DFT results

r2SCAN gives monoclinic CaCuSbSe3 (space group P21/m) an elastic constant (C11) of 58.6 GPa, an elastic constant (C12) of 27.6 GPa, an elastic constant (C13) of 39.9 GPa, an elastic constant (C22) of 106 GPa, an elastic constant (C23) of 26.3 GPa and an elastic constant (C33) of 72.1 GPa.

r²SCAN+rVV10 gives tetragonal BiCu2AlSe4 (space group I-42m) a distance to the next valence band of 0.52 eV.

r2SCAN gives TlI-type silver chloride a hole mass (along c) of 0.55 m_e and a hole mass (along a) of 0.75 m_e.

r2SCAN predicts that trigonal LaIrF6 (space group P-31c) has an electrons per atom (filled shells, La 5d) of 0.8, a band centre from the valence band top (filled shells, La 5d) of -5.59 eV, an electrons per atom (filled shells, La 4f) of 0.2, a band centre from the valence band top (filled shells, La 4f) of -4.57 eV, an electrons per atom (filled shells, Ir 5d) of 6.9 and a band centre from the valence band top (filled shells, Ir 5d) of -1.71 eV.

r2SCAN predicts that orthorhombic AgZn3 (space group Pmmn) has an electrons per atom (filled shells, Ag 4d) of 9.8, a band centre from the Fermi level (filled shells, Ag 4d) of -5.65 eV, an electrons per atom (filled shells, Zn 3d) of 10 and a band centre from the Fermi level (filled shells, Zn 3d) of -7.94 eV.

r2SCAN predicts that orthorhombic Y2AgZn5 (space group Cmcm) has a unscreened plasma energy of free electrons of 3.80 eV, a least unscreened plasma energy over polarisations of 2.58 eV, a lowest plasmon of 12.42 eV, a plasmonic quality −ε1/ε2 at 633 nm of 0.93, a sunlight absorbed by an opaque piece of 32 % and a daylight through a 10 nm film of 36 %.

r²SCAN+U predicts that orthorhombic CeAl2CmO6 (space group Imm2) has a site moments (Ce) of -0.94 μB and a site moments (Cm) of 6.45 μB.

r2SCAN predicts that tetragonal HfPd14Al (space group P4/mmm) has a nearest neighbours (Pd–Al) of 2.73 Å, a nearest neighbours (Pd–Pd) of 2.74 Å and a nearest neighbours (Hf–Pd) of 2.75 Å.

r²SCAN+rVV10 predicts that orthorhombic Th2Se3 (thorium sesquiselenide) (space group Pnma) has a formation energy of -1.98 eV/atom. When it is measured, the formation enthalpy is -936 kJ/mol (298 K, static bomb calorimetry).

r2SCAN predicts that trigonal ordered ZrPd2Ga0.5Al0.5 (space group P-3m1) has a states at the Fermi level per eV per atom of its element (Zr 4d) of 1.11, a states at the Fermi level per eV per atom of its element (Pd 4d) of 0.17, a states at the Fermi level per eV per atom of its element (Ga 4s) of 0.028, a states at the Fermi level per eV per atom of its element (Ga 4p) of 0.79 and a states at the Fermi level per eV per atom of its element (Al 3p) of 0.86.

r2SCAN gives monoclinic Hf2Co2Ni5 (space group C2/m) an elastic constant (C44) of 90.0 GPa, an elastic constant (C55) of 52.0 GPa, an elastic constant (C66) of 82.1 GPa, an elastic constant (C15) of -15.9 GPa, an elastic constant (C25) of 28.1 GPa and an elastic constant (C35) of -6.4 GPa.

r2SCAN gives cubic MnNi4In (space group F-43m) a calculated band gap of 0.00 eV.